DFT results

compound & space group & system & functional & remark & result \\
\hline
SrPt$_2$GaGe & P4/nmm & neutral Pt vacancy (V$_{\mathrm{Pt}}$) (4-fold site), 30-atom cell, from the pure elements & PBEsol & - & formation energy 1.23 eV \\
CdAt$_2$ & R$\bar{3}$m & - & rVV10 & - & bulk modulus B 21 GPa \\
Zr4N3 & I4/mmm & (100) surface, 6.8 Å film & r2SCAN & - & electronic density of states near the Fermi level (within about 0.2 eV) 0.476 states/eV per atom \\
Mg2Mn2Te3Se & Fmm2 & - & HSE06 & not the ground state; doubtful: it includes the strain energy of another functional's geometry & enthalpy of mixing ΔH$_{mix}$ from the P$\bar{4}$m2 end members MgMnTe$_2$ and MgMnSe$_2$ 8.164 meV/atom \\
HfPdCuGa & F-43m & (110) surface, 6.6 Å film & HSE06 & - & electronic density of states near the Fermi level (within about 0.2 eV) 0.378 states/eV per atom \\
TiTa$_2$NbCo$_8$ & Pmm2 & neutral Co-on-Ta antisite defect (Co$_{\mathrm{Ta}}$) (next to 12 Co, 2 Nb and 2 Ta), 24-atom cell, from the pure elements & SevenNet-0 (machine-learned potential) & - & formation energy 0.94 eV \\
Sn$_4$As$_3$S & Cmmm & - & LDA & - & electronic density of states near the Fermi level (within about 0.4 eV) 0.422 states/eV per atom \\
ScCoPdZn & F-43m & - & HSE06 & - & electronic density of states near the Fermi level (within about 0.4 eV) 0.314 states/eV per atom \\
BaRhPtIn2 & P4/nmm & (100) surface, 9.3 Å film & SG4 & doubtful: it includes the strain energy of another functional's geometry & specific surface energy 0.92 J/m2 \\
indium arsenate & Cmcm & neutral In vacancy (V$_{\mathrm{In}}$), 36-atom cell & r2SCAN & - & maximum spin magnetic moment on a single atom 0.697 Bohr magnetons \\
Ag$_2$CuZn$_3$ & Cmmm & (010) surface plane, 12.6 Å film & WC & doubtful: it includes the strain energy of another functional's geometry & specific surface energy 1.56 J/m2 \\
AlSbSe4 & C2/m & neutral Al interstitial, 36-atom cell & rVV10 & doubtful: it relaxed to a cell whose proportions differ from the given one's by over 8% & electronic density of states near the Fermi level (within about 0.4 eV) 0.397 states/eV per atom \\
Ta$_2$NbO$_6$ & P4$_2$/mnm & (101) surface plane, 8.6 Å film & r2SCAN & - & ionisation energy 4.95 eV \\
VRuCoGa & F$\bar{4}$3m & (110) surface plane, 8.2 Å film & r2SCAN & doubtful & average nearest-neighbor distance 2.433 Å; extent of the slab's atomic coordinates along the surface normal 6.671 Å; minimum distance between any two atoms 2.340 Å \\
Sr$_2$Au$_4$ZnGe$_3$ & P$\bar{4}$m2 & neutral Ge vacancy (V$_{\mathrm{Ge}}$) (5-fold site), 30-atom cell, from the pure elements & PBEsol & - & formation energy 1.31 eV \\
SrCa3Si2 & Pmc21 & - & r2SCAN & - & V/N 29.1 A^3/atom \\
ScCu$_9$Ga$_2$ & C2/m & substitutional Zn impurity at the Ga site (Zn$_{\mathrm{Ga}}$), 1 in 6 & r2SCAN & - & a 8.392 Å; unit-cell parameter b 4.850 Å; lattice constant c 8.320 Å; ⟨d$_{NN}$⟩ (dopant site, 16-fold coordination) 2.873 Å; volumetric strain based on volume per atom -0.109 % \\
Sc$_2$Zn & I4/mmm & (100) surface plane, 9.8 Å film & HSE06 & - & electronic density of states near the Fermi level (within about 0.2 eV) 0.702 states/eV per atom \\
thortveitite (scandium disilicate) & C2/m & substitutional Pb impurity at the Si site (Pb$_{\mathrm{Si}}$), 1 in 6 & HSE06 & - & computed widest band gap in the vicinity of the Fermi level 4.582 eV; computed highest occupied to lowest unoccupied eigenvalue gap 4.582 eV \\
MnFe8Pd3 & Pmmm & - & PBEsol & - & V/N 12.5 A^3/atom \\
aluminum tetraoxycarbide & Cmc2$_1$ & substitutional Nb impurity at the Al site (Nb$_{\mathrm{Al}}$) (site 3 of 3), 4.17% Nb & TM & doubtful: differences from other cells or methods may come from unequal k-meshes, smearings or other settings & maximum spin magnetic moment on a single atom 1.215 Bohr magnetons \\
NiAlS$_2$ & I$\bar{4}$2d & - & mBEEF & - & net magnetization 0.25 μ_B/atom \\
Rh$_3$Sn$_4$ & - & film with its surfaces parallel to the (100) planes, about 12 Å thick & PBEsol & - & workfunction 4.31 eV \\
CsAuS2 & P4/mbm & - & PET-MAD-S 1.6 (machine-learned potential) & - & elastic constant C$_{44}$ 12.43 GPa; Γ-point frequency of the computational cell's topmost phonon branch 330.8 cm-1; polycrystalline Poisson's ratio ν (Hill average) 0.289; longitudinal wave speed c$_L$ in a polycrystal 2.904 km s⁻¹; speed of sound (shear waves, polycrystal) 1.583 km s⁻¹; Debye temperature from elastic wave velocities 170.1 K \\